First-principles data

Within PBEsol on r2SCAN+rVV10 geometries, a free-standing (011) film of 8 cation layers cut from polar orthorhombic (Pca21) ZrO2 (polar axis c, 1×2 cell, with 3 × (OH⁻ added on the positive face and H⁺ added on the negative face) per 76 Å² cell) (remark: not checked against measurements; includes the effect of the field from its faces' net charge; it may have no barrier to the lower form; only metastable) is found to have a slab energy in excess of the bulk crystal and free H$_{2}$O at 0 K, divided by the total area of both surfaces of 0.860 J/m2 and an E$_{form}$ from bulk monoclinic P21/c and free molecular H$_{2}$O at 0 K of 306.0 meV per cation.

two-layer SnSe$_{2}$ with antiparallel alignment and atomic planes ordered AbC AcB from bottom to top (biaxial strain of +2%, stacking sequence read from the bottom up, capital letters denote anions) was studied in optB86b-vdW (remark: not checked against measurements), where its E$_{v}$ vs. top-surface vacuum level equals -6.156 eV and its energy of the conduction band bottom with the top-side vacuum level set to zero equals -5.554 eV.

The reaction C6H6N* + H2 → aniline + H* at a full inhibitor layer of aniline (bound by aniline + OH* → C6H6N* + H2O; 4.2 per nm²) on Cu native-oxide surrogate, Cu$_{2}$O(100) with 5.6 bridging OH per square nanometer (1.43 nm² supercell, gas pressure 10 Pa) was studied in transition-state theory on HSE06-D3(BJ)//r2SCAN+rVV10 (remark: r2SCAN+rVV10 missed its lab check on layers' densities and losses; a higher saddle may lie on the way; a lower path may exist), where its log10 of the backward rate constant (s⁻¹) at 250 °C equals 2.4 and its lg of the reactive collision probability at the surface at 250 °C equals -17.9.

The reaction Mo(C6H6)2 → C12H11Mo* + H* (by C-H scission) at a full inhibitor layer of acetylacetone (enol) (bound by Hacac → C5H7O2* + ½ H2; 3.3 per nm²), less one molecule per cell, on Mo(110) (clean surface) (1.54 nm² supercell, gas pressure 10 Pa) was studied in transition-state theory on r2SCAN+rVV10 (remark: not checked against measurements; a spectator ligand has slipped on or left its metal; a structure isn't fully relaxed; from a constrained structure, not a true saddle; with estimated vibrations), where its Arrhenius activation energy of the reaction from the adsorbed state at 250 °C equals 2.07 eV, its log₁₀ of the Arrhenius prefactor for the surface reaction starting from the adsorbed state, in s⁻¹, at 250 °C equals 11.8, its log10 of the surface reaction rate constant relative to the adsorbed state, k in s⁻¹, T = 250 °C equals -8.2, its log10 of the backward rate constant (s⁻¹) at 250 °C equals -1.5 and its lg of the reactive collision probability at the surface at 250 °C equals -17.9.

Within r2SCAN on r2SCAN+rVV10 geometries, the reaction La-O + H2O → La-OH + H-O of one molecule with one La-O bond in vitreous LaAlO$_{3}$ (attack at La in 8-fold O coordination, breaking a typical 2.5 Å bond to O, which has 1 Al and 3 La nearest neighbors and bond angles of 92°, 98° and 104° with that bond) (remark: not checked against measurements; a learned potential made the glass; other bonds change too; the search is unsure in glasses with a metal) is found to have a ΔE(free molecule + empty glass → pre-reaction complex) of -0.36 eV.

Within r2SCAN+rVV10 on rescaled rev-vdW-DF2 geometries, substitutional Si on the Ta site 3.3 Å below the N-terminated ε-TaN(10$\bar{1}$1) surface (remark: the same calculation in rev-vdW-DF2 missed its lab check on pure metals) is found to have a substitution energy E$_{sub}$ (Si on the Ta site, elemental solid reference states) of 2.83 eV.

Within ωB97M-V//r2SCAN+rVV10, the reaction GeH4(g) + Cl* → H* + GeH3Cl(g) (exchange with a surface group; the two bonds swap partners) at a surface Si atom on Si(001)-(2×1):Cl at an in-plane strain of −3.0% (periodic surface cell, 2.22 nm²) (remark: not checked against measurements; includes a rearrangement after desorption) is found to have a product desorption energy of -0.08 eV.

The nitrogen interstitial (N$_{\mathrm{i}}$) in baddeleyite-type HfO$_{2}$ (charge 0, spin 1/2, about C1 symmetry, nucleus: Hf with 7 O at 2.07 to 2.30 Å and 1 N at 2.21 Å, 2.21 Å from the atom with the most spin) was studied in r2SCAN on HSE06 geometries, where its net unpaired spin inside the atomic Voronoi polyhedron equals -0.008 electrons.

the gas-phase DEA reaction SiH$_{2}$I + e⁻ → SiH$_{2}$⁻ + I was studied in B2GP-PLYP-D3(BJ)//ωB97X-D3(BJ) (remark: not checked against measurements), where its thermochemical onset at 0 K equals 1.31 eV.

A lithium atom occupying a silicon lattice site (Li$_{\mathrm{Si}}$) in 4H-SiC (Wyckoff 2a site with 4 C neighbours, mean distance 1.88 Å, chemical potentials set to the elemental phases) was studied in rev-vdW-DF2 with HSE06 band edges (remark: not checked against measurements), where its ΔH$_{f}$ (E$_{F}$ = E$_{VBM}$ + E$_{g}$/2) equals 5.13 eV and its defect charge state q (E$_{F}$ at midgap) equals -1 e.

Within r2SCAN+rVV10, a molybdenum adatom on rhenium (0001) is found to have a shortest interatomic distance to Re at the top of the lowest hopping barrier of 2.34 Å, an adatom z coordinate at the saddle point of the easiest hop, with the clean surface's topmost atom at z = 0 of 1.83 Å, a Bader charge at the saddle point for the most favorable hop of 0.21 e and an unsigned Hirshfeld spin moment of the adatom in the transition state for the easiest hop of 0.00 Bohr magnetons.

The reaction OH* + FC6H4NH2 → C6H5FN* + H2O on amorphous SiO$_{2}$ surface with an OH density of 4.1 nm⁻² (1.45 nm² supercell, gas pressure 10 Pa) was studied in transition-state theory on ωB97M-V//r2SCAN+rVV10 (remark: r2SCAN+rVV10 missed its lab check on sticking probabilities; one patch of a glass that a learned potential made; the slab has a lower form), where its Arrhenius activation energy of the reaction from the adsorbed state at 250 °C equals 1.61 eV, its log10 of the surface reaction rate constant relative to the adsorbed state, k in s⁻¹, T = 250 °C equals -2.9, its log10 of the backward rate constant (s⁻¹) at 250 °C equals 2.6 and its lg of the reactive collision probability at the surface at 250 °C equals -11.0.

An O atom (bonded to 1 Ga and 2 Zn; 2.97 Å from the defect) at an O vacancy holding two H (charge 0; as two H on metals; the missing O was bonded to 1 Ga and 3 Zn; nearest metals Zn at 1.6 Å, Ga at 1.9 Å, Zn at 1.9 Å, Zn at 3.0 Å and Zn at 3.2 Å) in amorphous Ga-Zn oxide (Ga:Zn = 1:2) was studied in r2SCAN meta-GGA (remark: not checked against measurements; a learned potential made the glass; with the core hole its sign may differ), where its initial-state ΔBE(O 1s) vs. the O mean in the defect-free film equals -0.39 eV and its initial-state O 1s core-level shift (CLS) from the same atom's binding energy in the pristine structure equals 0.11 eV.

the gas-phase reaction HCl + Si(NH2)3 → H + SiCl(NH2)3 (second reactant: a molecular model of a K centre, which is a threefold Si with an unpaired electron; surface modeled: silicon nitride) was studied in PW6B95-D3(BJ)//ωB97X-D3(BJ) (remark: not checked against measurements), where its reaction enthalpy ΔH$_{r}$ (298 K) equals -66.3 kJ/mol.

adsorbed Al(CH$_{3}$)$_{2}$Cl on Al-terminated Al$_{3}$Ta(110) was studied in rev-vdW-DF2, where its ΔZPE_ads equals 0.01 eV, its total net Bader charge summed over the adsorbate atoms equals -0.85 e, its ΔΦ upon adsorption (1 adsorbate per 1.4 nm²) equals 0.08 eV and its ω$_{max}$ of the adsorbate (harmonic) equals 3001 cm-1.

Within HSE06 hybrid DFT, one H atom captured in an O vacancy in a-InGaZnO_x (In:Ga:Zn = 10:1:1) (remark: a learned potential made the glass; not checked against measurements; leaves out levels buried in the valence band; some of its traps are shallow in r2SCAN, and may ionise in a larger cell) is found to have a site-to-site spread (SD) of the occupied defect Kohn-Sham eigenvalue, charge state -1 of 0.29 eV.